Q: What does hybrid DFT (HSE06) give for NaMgSO4F (space group C2/c)?
A: The calculated largest energy gap near the Fermi level is 7.962 eV and the calculated ε(lowest unoccupied) − ε(highest occupied) is 7.962 eV.

Q: What does DFT (r2SCAN) give for Y substituting for Sr in Sr2CaAl9 (space group R-3m) (1 in 8)?
A: The substitution energy is -0.60 eV.

Task: estimate the rev-vdW-DF2 result for Sn3Ge5Te8 (space group Cm).
Answer: formation enthalpy -0.13 eV atom⁻¹

Task: estimate the r²SCAN+D3(BJ)-ATM result for neutral H in an interstitial position (H_i) in Ta4CN (space group C2/m) (supercell size: 36 atoms, reference: pure elements) (remark: doubtful: it includes the strain energy of another functional's geometry).
Answer: E_f 0.08 eV

Task: estimate the DFT (r2SCAN) result for a neutral Pd vacancy in Zr2PdSi2 (space group Immm) (35-atom cell).
Answer: DOS near E_F (about ±0.4 eV) 0.591 states/eV per atom

Task: estimate the DFT (r2SCAN) result for a neutral Sb vacancy (next to 2 Al and 2 Ga) in Ga4Al3Sb7 (space group R3) (28-atom cell, from the pure elements).
Answer: E_f 3.67 eV

Task: estimate the r²SCAN+rVV10+SOC result for TaMoB(0 0 1) (space group Cmcm) (d_slab = 4.7 Å).
Answer: E_surf 3.99 J/m²

Q: What does DFT (PBEsol) give for a (010)-oriented film of MoPt2Si2Ge (roughly 9 angstroms thick, using the ordered phase's crystallographic axes, outermost silicon atoms replaced by nickel)?
A: The vacuum work function is 4.74 eV.

Task: estimate the DFT (r2SCAN) result for Ir incorporated on the Ag sublattice (IrAg) in monoclinic silver(I) carbonate (Ir doping level: 12.5%).
Answer: net magnetic moment of the simulation cell (spin only) 2 μB

Q: What does r²SCAN+D3(BJ) give for chalcopyrite lithium gallium telluride (space group I-42d)?
A: The calculated band gap E_g is 2.04 eV.
Measurements on it find a band gap of 2.41 eV (chalcopyrite, single crystal, 298 K).

Task: estimate the DFT (PBEsol) result for a (110)-oriented film of Sr4Mg3Ag (roughly 11 angstroms thick, using the ordered phase's crystallographic axes, outermost strontium atoms replaced by europium).
Answer: magnetization M 0.92 μB/atom

Q: What does DFT (r2SCAN) give for V4CrTe4 (space group I4/m)?
A: The effective mass of electrons is 1.00 mₑ.